Calculated properties

PBEsol+SOC run on Co3NiAg2Al6 (space group I4mm) (remark: doubtful: it includes the strain energy of another functional's geometry) finished: ΔH_mix relative to Co2AgAl3 (P4/mmm) and Ni2AgAl3 (P4/mmm) = 7.497 meV/atom